First-principles data

TlK4CuO2S (space group P4/mmm) | DFT-LDA | lowest optical phonon frequency at Γ (imaginary shown as negative) -45.25 1/cm
TaWNiCu (space group Pmmm) | HSE12 | lowest optical phonon frequency at Γ (imaginary shown as negative) 72.62 1/cm
rock-salt PbSe (space group Fm3̄m), strained +2.25% in shear between [110] and [001] | rVV10 | lowest optical phonon frequency at Γ (imaginary shown as negative) 36.07 1/cm
AuInAg₂ (space group P4/mmm) | DFT (PBEsol) | lowest optical phonon frequency at Γ (imaginary shown as negative) 66.82 1/cm
Ti₂As (space group P4/nmm), cell parameters taken from Sc₂As | DFT (PBEsol) | lowest optical phonon frequency at Γ (imaginary shown as negative) -59.11 1/cm
Fe₆ZnSi (space group P4/mmm) | r2SCAN meta-GGA (remark: doubtful: it relaxed to a cell whose proportions differ from the given one's by over 8%) | lowest optical phonon frequency at Γ (imaginary shown as negative) 157.8 1/cm
LuNi₂Si₂ (space group I4/mmm), ε = +2% along [100], all other strain components zero | DFT (PBEsol) | lowest optical phonon frequency at Γ (imaginary shown as negative) 132.2 1/cm
PdNi2InSb (space group P3m1) | r2SCAN meta-GGA | lowest optical phonon frequency at Γ (imaginary shown as negative) 87.06 1/cm